r²SCAN with HSE06 band edges gives a Va_{Cd} center in CdZn4Se5 in No. 119 a zero-phonon line energy E_ZPL for capture of an electron by the defect with charge -1 of 1.17 eV, an E_rel (e⁻ capture at q = -1) of 0.37 eV, an average phonon energy for electron capture in charge state -1 of 18 meV, a lower bound on the Huang–Rhys factor S for electron capture in charge state -1 of 20.3, a configuration-coordinate crossing-point barrier for electron capture by the -1 charge state of 0.44 eV and a luminescence band maximum for radiative capture of an electron by the defect with charge -1 of 0.80 eV.
r²SCAN with HSE06 band edges gives a Tb_{Zr} center in Zr2WO4(PO4)2 in No. 60 (remark: further charges may be stable) a zero-phonon line energy E_ZPL for capture of an electron by the defect with charge 0 of 3.65 eV, an E_rel (e⁻ capture at q = 0) of 1.48 eV, an average phonon energy for electron capture in charge state 0 of 81 meV, a configuration-coordinate crossing-point barrier for electron capture by the 0 charge state of 0.80 eV, a luminescence band maximum for radiative capture of an electron by the defect with charge 0 of 2.18 eV and an emission linewidth at room temperature for electron capture by the 0 charge state of 0.85 eV.